DFT results

Formula & Space group & Functional & Computed band gap [eV] \\
\hline
MgTiAuAg & F-43m & HSE06 hybrid DFT & 0.0 \\